First-principles data

Q: What does DFT (PBEsol) give for the (100) surface of CaNi2P4 [Fddd] (3.8 Å film)?
A: The γ_surf is 0.93 J/m^2.